Calculated properties

Q: What does HSE06 hybrid DFT give for cubic MnFeRhGe in #216 (-2.4% biaxial strain in the (111) plane, other dimensions held) (remark: doubtful: the cells may be in different spin or electronic states, so their differences needn't come from the stated change)?
A: The net moment is 1.54 μB per atom.

Q: What does DFT (PBEsol) give for Rh2Pd7 in Fmmm (remark: doubtful)?
A: The net moment is 0.29 μB per atom.